Calculated properties

cubic Ta₆CrGa (space group Pm3̄, #200) by r2SCAN → total magnetic moment per atom 0.14 μ_B/atom
monoclinic ZnAs₄ (space group P2₁/c, #14) by PBEsol → near-Fermi-level density of states (DOS, window half-width ≈ 0.4 eV) 0.167 states/eV per atom
orthorhombic InCuHfSe₃ (space group Cmcm, #63), Pb_In center, 1 in 6 by r2SCAN (remark: doubtful: the moment doesn't fit the electron count, so bands are partly filled on this k-mesh) → cell spin magnetic moment 0.880 μ_B, maximum local spin moment 0.078 μ_B
rhombohedral La₂BiTe(112̄0) slab (space group R3̄m, #166), 6.9 Å film by HSE06 → near-Fermi-level density of states (DOS, window half-width ≈ 0.2 eV) 0.349 states/eV per atom
trigonal TaMoC₂ (space group P3̄m1, #164), neutral V_Ta center, 36-atom cell, from the pure elements by PET-MAD-S 1.6 (machine-learned potential) → E_f 4.53 eV
triclinic HfSn₃Se₈ (space group P1̄, #2), S_Se center (site 1 of 4), 1 in 16 by LDA (remark: doubtful: it includes the strain energy of another functional's geometry) → substitutional energy -0.54 eV
orthorhombic YScPd(001) slab (space group Pnma, #62), 12.5 Å film by MS1 (remark: doubtful: it includes the strain energy of another functional's geometry) → E_surf 1.22 J/m2
orthorhombic TiIn₂ (space group Cmmm, #65) by PBEsol → near-Fermi-level density of states (DOS, window half-width ≈ 0.2 eV) 0.517 states/eV per atom
rhombohedral CoPt₃(112̄0) slab (space group R3̄m, #166), 8.2 Å film by r2SCAN → average nearest-neighbor distance 2.560 Å, slab thickness between the outermost nuclei 6.692 Å, shortest interatomic distance d_min 2.426 Å
monoclinic HfZrCoSi₂ (space group C2/m, #12), neutral Co_Hf center, 30-atom cell by r²SCAN+rVV10 → spin polarisation in the vicinity of the Fermi level -5.07 %, cell spin magnetic moment 6.379 μ_B, maximum local spin moment 1.829 μ_B
tetragonal zinc gallium selenide (ZnGa₂Se₄) (space group P4̄2m, #111), As_Se center, 1 in 16 by GW (G₀W₀@r²SCAN) → calculated largest Eg near the Fermi energy 1.111 eV, calculated HOMO-LUMO gap 1.111 eV [lab value: undoped ZnGa2Se4 (phase not stated): band gap = 2.2 eV (298 K, approximate value)]
Sc3ZrGa12 (space group P4/mmm), neutral Sc vacancy (site 1 of 2), 32-atom cell, from the pure elements by HSE06 (remark: doubtful: it includes the strain energy of another functional's geometry) → E_f 2.48 eV
orthorhombic sodium tin bromide (NaSnBr₃) (space group Cmc2₁, #36), 2D sheet, 1 layer by HSE06 (remark: doubtful: it includes the strain energy of another functional's geometry) → formation energy per atom -1.18 eV per atom
tetragonal Ti₄IrCo(110) slab (space group P4/mmm, #123), 8.5 Å film by r2SCAN → average nearest-neighbor distance 2.528 Å, slab thickness between the outermost nuclei 6.541 Å, shortest interatomic distance d_min 2.471 Å
orthorhombic Lu₂PdCu (space group Pmc2₁, #26) by r2SCAN → formation energy per atom -0.63 eV per atom
triclinic B₅P₂AsBi₂ (space group P1, #1) by PET-MAD-S 1.6 (machine-learned potential) → formation energy per atom 0.21 eV per atom